Simulation summary

A Ga atom (bonded to 5 O at 1.84 to 2.09 Å) in Ga2O3 in the amorphous phase (defect-free quenched configuration #6) was studied in r2SCAN with semicore states (remark: such values missed their lab check; a learned potential made the glass), where its ⁷¹Ga quadrupolar coupling constant C_Q equals 9.8 MHz.
A Ga atom (bonded to 4 O; 3.55 Å from the defect) (the higher in coupling of 2 such) at interstitial H (charge +1; as a hydroxyl; nearest metals Zn at 2.4 Å, Ga at 2.4 Å, Zn at 2.4 Å, Ga at 2.6 Å and Zn at 3.0 Å) in amorphous Ga-Zn oxide (Ga:Zn = 1:1) was studied in LAK on r2SCAN geometries (remark: such values missed their lab check; a learned potential made the glass), where its ⁷¹Ga quadrupolar coupling constant C_Q equals 24.3 MHz.